Computed values

r2SCAN+rVV10 predicts that KSbTeO6 (space group P312) has a mass per unit volume of 4.58 g/cc and a cohesion energy of 4.14 eV atom⁻¹.
r²SCAN predicts that K2Ba2SCl4 (space group P21/m, #11) has a mass per unit volume of 3.03 g/cc, an E_hull (compound itself excluded from the hull) of 32 meV/atom and a cohesion energy of 4.03 eV atom⁻¹.
r2SCAN+U+rVV10 gives TiCO3 (space group P-1, #2) a mass per unit volume of 3.19 g/cc, an E_hull (compound itself excluded from the hull) of 54 meV/atom and an electronic density of states at the Fermi level N(E_F) of 0.00 per eV per atom.
r²SCAN predicts that TaNb2C3 (space group C2/m, #12) has a mass per unit volume of 9.95 g/cc, an E_hull (compound itself excluded from the hull) of 13 meV/atom, a cohesion energy of 7.94 eV atom⁻¹ and an electronic density of states at the Fermi level N(E_F) of 0.31 per eV per atom.
r²SCAN gives Ca5Ni16H19 (space group P4/mmm, #123) a mass per unit volume of 5.61 g/cc, an E_hull (compound itself excluded from the hull) of 19 meV/atom, a cohesion energy of 3.55 eV atom⁻¹ and an electronic density of states at the Fermi level N(E_F) of 0.39 per eV per atom.
r2SCAN+rVV10 predicts that GaAl2MoTe6 (space group Pnma, #62) has a mass per unit volume of 5.76 g/cc, an E_hull (compound itself excluded from the hull) of 45 meV/atom and a cohesion energy of 3.55 eV atom⁻¹.
r²SCAN gives RuCu3Si3 (space group C2/m) a mass per unit volume of 7.00 g/cc, an E_hull (compound itself excluded from the hull) of 101 meV/atom, a cohesion energy of 4.75 eV atom⁻¹ and an electronic density of states at the Fermi level N(E_F) of 0.22 per eV per atom.
r²SCAN gives LaAlO3 (space group P63/mmc) a mass per unit volume of 5.24 g/cc, an E_hull (compound itself excluded from the hull) of 296 meV/atom and a cohesion energy of 6.53 eV atom⁻¹. Measurements on LaAlO3 (perovskite, R-3c) find a density of 6.532 g/cm³ (from unit-cell volume).